Computed values

formula  symmetry  system  method  remark  result
Al-W compound Al5W  P6_322  vacancy–nitrogen defect pair (V_Al–N_i), vacancy on the 2d Al site  DFT (PBEsol)  not checked against measurements; probably only metastable against splitting into two defects  defect formation energy relative to the lowest-energy N site at the Al-rich limit where a native defect becomes spontaneous 2.60 eV; defect formation energy relative to the lowest-energy N site at the W-rich limit where a native defect becomes spontaneous 2.11 eV; defect formation energy relative to the lowest-energy N site, with chemical potentials halfway between their extremes 2.35 eV
Al-Sc compound Al2Sc  Fd-3m  vacancy–nitrogen defect pair (V_Sc–N_i)  RPBE  not checked against measurements; only metastable, as the same atoms are lower as a pair  defect formation energy relative to the lowest-energy N site at the Al-rich limit where a native defect becomes spontaneous 1.04 eV; defect formation energy relative to the lowest-energy N site at the Sc-rich limit where a native defect becomes spontaneous 2.89 eV; defect formation energy relative to the lowest-energy N site, with chemical potentials halfway between their extremes 1.96 eV